First-principles data

Calculations on ScAsTe (space group Pnma, orthorhombic) with MACE-MPA-0 (machine-learned potential) yield a wavenumber of the lowest-lying optical phonon at the Brillouin zone centre (negative if imaginary) of 68.76 cm-1.

Calculations on GaPOS3 (space group P1) with r²SCAN+D3(BJ) (remark: doubtful: it includes the strain energy of another functional's geometry) yield a formation energy from the elements of -1.0 eV per atom.